formula; symmetry; method; result
CoLa₃Ca; Pm3̄m, No. 221; r2SCAN; "minimum lanthanum–cobalt bond distance d_min 2.79 Å; minimum calcium–lanthanum bond distance d_min 3.95 Å"
In₆Ag₆Sr; Immm, No. 71; r2SCAN; "smallest silver–silver separation d_min 2.87 Å; minimum silver–indium bond distance d_min 2.89 Å; smallest indium–indium separation d_min 2.97 Å; minimum strontium–indium bond distance d_min 3.40 Å"
RhNbMnSe₄; Cm, No. 8; r2SCAN; "minimum rhodium–selenium bond distance d_min 2.45 Å; minimum niobium–selenium bond distance d_min 2.50 Å; minimum manganese–selenium bond distance d_min 2.66 Å"
BiEuCa; I4/mmm, No. 139; r2SCAN+rVV10; "minimum europium–bismuth bond distance d_min 3.33 Å; minimum calcium–bismuth bond distance d_min 3.35 Å"
LaScGa3; Cmcm; r2SCAN; "smallest gallium–gallium separation d_min 2.43 Å; minimum scandium–gallium bond distance d_min 2.81 Å; minimum lanthanum–gallium bond distance d_min 3.23 Å"
Er₅Ge₃C; P6₃/mcm, No. 193; r2SCAN; "minimum erbium–carbon bond distance d_min 2.44 Å; minimum erbium–germanium bond distance d_min 2.97 Å"
Co₆MnMo; Pmm2, No. 25; r2SCAN; "smallest cobalt–cobalt separation d_min 2.40 Å; minimum manganese–cobalt bond distance d_min 2.47 Å; minimum molybdenum–cobalt bond distance d_min 2.51 Å"
KPbCuCl4; P21/m; r2SCAN+rVV10; "minimum copper–chlorine bond distance d_min 2.22 Å; minimum lead–chlorine bond distance d_min 2.94 Å; minimum potassium–chlorine bond distance d_min 3.07 Å"
PbTlBr₂Cl; Cmcm, No. 63; r2SCAN+rVV10; "minimum lead–chlorine bond distance d_min 2.86 Å; minimum lead–bromine bond distance d_min 3.03 Å; minimum thallium–chlorine bond distance d_min 3.16 Å"
La2Pd3AuAs4; P-4m2; r2SCAN; "minimum palladium–arsenic bond distance d_min 2.48 Å; minimum gold–arsenic bond distance d_min 2.63 Å; minimum lanthanum–arsenic bond distance d_min 3.32 Å"
Ir₂TaHfSr; I4̄m2, No. 119; r2SCAN; "minimum hafnium–iridium bond distance d_min 2.64 Å; minimum tantalum–iridium bond distance d_min 2.64 Å; minimum strontium–iridium bond distance d_min 3.45 Å"
InIr; C2/m, No. 12; r2SCAN; "minimum iridium–indium bond distance d_min 2.68 Å; smallest iridium–iridium separation d_min 2.77 Å"
Ru₂PbLiO₈; C2/m, No. 12; r2SCAN; "minimum ruthenium–oxygen bond distance d_min 1.71 Å; minimum lithium–oxygen bond distance d_min 2.02 Å; minimum lead–oxygen bond distance d_min 2.49 Å"
Cs₃As₂S₄; C2/c, No. 15; r2SCAN+rVV10; "minimum arsenic–sulfur bond distance d_min 2.18 Å; minimum cesium–sulfur bond distance d_min 3.50 Å"
BiKP₂S₇; P2₁/c, No. 14; r2SCAN+rVV10; "minimum phosphorus–sulfur bond distance d_min 2.01 Å; minimum bismuth–sulfur bond distance d_min 2.78 Å; minimum potassium–sulfur bond distance d_min 3.25 Å"
V2TeSe3; Pm; r2SCAN+rVV10; "minimum vanadium–selenium bond distance d_min 2.45 Å; minimum vanadium–tellurium bond distance d_min 2.77 Å"
Hg₂RbF; Cmcm, No. 63; r2SCAN+rVV10; "minimum rubidium–fluorine bond distance d_min 2.71 Å; smallest mercury–mercury separation d_min 3.16 Å"
Au₃LaF₁₂; R3̄c, No. 167; r2SCAN; "minimum gold–fluorine bond distance d_min 1.91 Å; minimum lanthanum–fluorine bond distance d_min 2.43 Å"
PtCuIn; P4/nmm; r2SCAN; "minimum platinum–copper bond distance d_min 2.60 Å; minimum platinum–indium bond distance d_min 2.75 Å"
Sn₂InSr₂; P4/mnc, No. 128; r2SCAN; "smallest tin–tin separation d_min 2.95 Å; minimum indium–tin bond distance d_min 3.15 Å; minimum strontium–tin bond distance d_min 3.38 Å"
HgLiBr₃; Cmc2₁, No. 36; r2SCAN+rVV10; "minimum mercury–bromine bond distance d_min 2.53 Å; minimum lithium–bromine bond distance d_min 2.68 Å"
Sn₃GaPt₂Sr₂; Cm, No. 8; r2SCAN; "minimum platinum–gallium bond distance d_min 2.63 Å; minimum platinum–tin bond distance d_min 2.73 Å; minimum strontium–platinum bond distance d_min 3.16 Å"
Al₂Ce₃I₂; C2/m, No. 12; r2SCAN+rVV10; "smallest aluminum–aluminum separation d_min 2.55 Å; minimum cerium–aluminum bond distance d_min 3.12 Å; minimum cerium–iodine bond distance d_min 3.21 Å"
Zn₄Rh₅Cr; P4/mmm, No. 123; r2SCAN; "minimum rhodium–zinc bond distance d_min 2.56 Å; minimum chromium–rhodium bond distance d_min 2.59 Å"
TaSrBa₂O₆; P2₁/c, No. 14; r2SCAN; "minimum tantalum–oxygen bond distance d_min 1.99 Å; minimum strontium–oxygen bond distance d_min 2.44 Å; minimum barium–oxygen bond distance d_min 2.68 Å"
LiScTeSe; P3m1; r2SCAN+rVV10; "minimum lithium–selenium bond distance d_min 2.48 Å; minimum scandium–selenium bond distance d_min 2.69 Å; minimum lithium–tellurium bond distance d_min 2.75 Å"
SmCdTl; P63/mmc; r2SCAN; "minimum cadmium–thallium bond distance d_min 2.85 Å; minimum samarium–cadmium bond distance d_min 3.40 Å"
DyRbGeBr₆; P312, No. 149; r2SCAN+rVV10; "minimum dysprosium–bromine bond distance d_min 2.79 Å; minimum germanium–bromine bond distance d_min 2.80 Å; minimum rubidium–bromine bond distance d_min 3.36 Å"
Rb₃KTe₂O₆; P3̄m1, No. 164; r2SCAN; "minimum tellurium–oxygen bond distance d_min 1.85 Å; minimum potassium–oxygen bond distance d_min 2.66 Å; minimum rubidium–oxygen bond distance d_min 2.93 Å"
Co₂FeHf₄; R3̄m, No. 166; r2SCAN; "minimum hafnium–cobalt bond distance d_min 2.67 Å; minimum hafnium–iron bond distance d_min 2.71 Å"
V2Fe5; I4/mmm; r2SCAN; "smallest iron–iron separation d_min 2.48 Å; minimum vanadium–iron bond distance d_min 2.48 Å"
Sn₃Ir₄MgSr₂; P4̄m2, No. 115; r2SCAN; "minimum iridium–tin bond distance d_min 2.63 Å; minimum magnesium–iridium bond distance d_min 2.67 Å; minimum strontium–iridium bond distance d_min 3.39 Å"